Simulation summary

Crystal; Case; Theory; Remark; Result
precursor complex in the gas-phase ligand metathesis of Hf(CH3)3I with Al(CH3)3 giving Hf(CH3)4 and Al(CH3)2I; singlet; ωB97X-D3(BJ); -; "length of the Hf–I bond that is cleaved in the reaction 2.71 Å; Hf-I Mayer bond order (bond broken by the reaction) 1.14; length of the Al–C bond that is cleaved in the reaction 2.04 Å; Al-C Mayer bond order (bond broken by the reaction) 0.73; separation of the hafnium and carbon atoms between which the reaction forms a bond 2.58 Å; Mayer bond order of the new Hf–C bond made by the reaction 0.41"
4H-carborundum; germanium–vacancy complex (Ge_Si–V_C), in its lowest form at each charge; HSE06; not checked against measurements; "thermodynamic transition level ε(+1/0) relative to the valence band maximum at a hydrostatic volumetric strain of -1.5% 1.717 eV; thermodynamic transition level ε(+1/0) relative to the valence band maximum at a hydrostatic volumetric strain of +1.5% 1.747 eV; Fermi level above EV at which the stable charge state changes between +1 and 0, with +2% biaxial strain in the (001) plane 1.695 eV; ε(+1/0) − E_VBM for the lowest-energy orientation under [100] uniaxial stress at -1% strain 1.584 eV; ε(+1/0) − E_VBM for the lowest-energy orientation under [100] uniaxial stress at +1% strain 1.670 eV"